Calculated properties

6-layer stack of BN in Ab Bc Ca Ab Bc Ab stacking, stacking order: bottom → top, anions: uppercase | HSE06 on r2SCAN+rVV10 geometries (remark: not checked against measurements) | VBM energy at K with the top-side vacuum level set to zero: -6.270 eV | layer-resolved VBM weight (layer 1, numbered bottom to top): 100 % | layer-resolved VBM weight (layer 2, numbered bottom to top): 0.00 % | layer-resolved VBM weight (layer 3, numbered bottom to top): 0.00 % | layer-resolved VBM weight (layer 4, numbered bottom to top): 0.00 % | layer-resolved VBM weight (layer 5, numbered bottom to top): 0.00 %
bilayer of GaSe-type GaInS2 (S-Ga-In-S from the bottom) on SnSe2 in AbC AccA stacking, anion positions in capital letters, lowest plane first, strained to remove the lattice mismatch | rev-vdW-DF2 (remark: not checked against measurements) | valence-band maximum (VBM) vs. vacuum above the slab: -6.270 eV | conduction band edge E_c relative to the vacuum level on the upper side: -5.632 eV
5-layer MoSe2 stack with stacking sequence AbA CaC BcB CaC AbA from bottom to top, stacking order: bottom → top, anions: uppercase | r2SCAN+rVV10 (remark: not checked against measurements) | energy of the valence band top at the Gamma point measured from the vacuum level above: -5.285 eV | layer-resolved VBM weight (layer 1, numbered bottom to top): 8 % | layer-resolved VBM weight (layer 2, numbered bottom to top): 27 % | layer-resolved VBM weight (layer 3, numbered bottom to top): 30 % | layer-resolved VBM weight (layer 4, numbered bottom to top): 27 % | layer-resolved VBM weight (layer 5, numbered bottom to top): 8 %
a bilayer of α-In2Se3-type Al2Se3 (fourfold side down) in AbBcA BcCaB stacking, sites lettered from the bottom, anions in capitals | HSE06 on r2SCAN+rVV10 geometries (remark: not checked against measurements) | VBM with respect to the top-side vacuum level (at 0.24 of the way from Γ to M): -7.110 eV | layer-resolved VBM weight (layer 1, numbered bottom to top): 0.00 % | layer-resolved VBM weight (layer 2, numbered bottom to top): 100 % | CB edge position (M point) vs. top vacuum level: -6.652 eV | wavefunction weight on layer 1 from the bottom at the conduction band edge E_c: 99 % | wavefunction weight on layer 2 from the bottom at the conduction band edge E_c: 1 %
bilayer In2S3 in the α-In2Se3 structure with oppositely polarized layers (tetrahedral sides inward, AcBbA BcCaB stacking), biaxial strain of -2%, stacking sequence read from the bottom up, capital letters denote anions | HSE06 on r2SCAN+rVV10 geometries (remark: not checked against measurements; a layer's own planes slip at some shifts, so it may keep its form only by symmetry) | VBM with respect to the top-side vacuum level (at 0.12 of the way from Γ to M): -7.622 eV | layer-resolved VBM weight (layer 1, numbered bottom to top): 100 % | layer-resolved VBM weight (layer 2, numbered bottom to top): 0.00 % | E_C(Γ) − E_vac,top: -5.734 eV | wavefunction weight on layer 1 from the bottom at the conduction band edge E_c: 48 % | wavefunction weight on layer 2 from the bottom at the conduction band edge E_c: 52 %
a bilayer of GaSe-type Ga2SSe (S-Ga-Ga-Se from the bottom) on HfS2 in AbC AbbA stacking, sites lettered from the bottom, anions in capitals, strained to a common lattice | rev-vdW-DF2 (remark: not checked against measurements) | valence-band maximum (VBM) vs. vacuum above the slab: -6.004 eV | conduction band edge E_c relative to the vacuum level on the upper side: -5.060 eV
a bilayer of SnSSe (Se-Sn-S from the bottom) on ZrSe2 in AbC AbC stacking, sites lettered from the bottom, anions in capitals, strained to a common lattice | rev-vdW-DF2 with spin-orbit coupling (remark: not checked against measurements; rough, as the gap is nearly or fully closed) | energy of the valence band top at the Gamma point measured from the vacuum level above: -5.935 eV | layer-resolved VBM weight (layer 1, numbered bottom to top): 98 % | layer-resolved VBM weight (layer 2, numbered bottom to top): 2 % | CB edge position (M point) vs. top vacuum level: -5.797 eV | wavefunction weight on layer 1 from the bottom at the conduction band edge E_c: 68 % | wavefunction weight on layer 2 from the bottom at the conduction band edge E_c: 32 %